## ZrVNi4Ga2 [P4/mmm, #123]
WC results
density of states within about 0.4 eV of the Fermi level: 0.761 states/eV per atom

## WPt3Cu2 [P4/mmm, #123]
revTPSS results
density of states within about 0.4 eV of the Fermi level: 0.605 states/eV per atom

## A15 Nb3Pt [Pm-3n], Lu substituting for Pt, 1 in 8
r2SCAN+D3(BJ)-ATM results
density of states within about 0.4 eV of the Fermi level: 0.964 states/eV per atom

## A15 Mo3Ge, Al_Ge, x_Al = 25%
WC results
density of states within about 0.4 eV of the Fermi level: 0.505 states/eV per atom

## Y2BiO2 [I4/mmm, #139], In_Y, 1 of 10 replaced
r2SCAN+D3(BJ)-ATM results
density of states within about 0.4 eV of the Fermi level: 0.125 states/eV per atom

## Ga7AlN5P3 [P3m1, #156]
r2SCAN+D3(BJ) results
density of states within about 0.4 eV of the Fermi level: 0.040 states/eV per atom

## BaPd6Sb4 [P-6m2, #187], Sb_Pd (q = 0) (6-fold site), periodic cell with 33 atoms
r2SCAN results
density of states within about 0.4 eV of the Fermi level: 0.393 states/eV per atom

## Y8GaP3Se4 [R-3m, #166]
rev-vdW-DF2 results
density of states within about 0.4 eV of the Fermi level: 0.300 states/eV per atom